crystal; space group; method; formation energy [eV/atom]
Ca₂WMoO₆; C2/m; r²SCAN+U; -2.66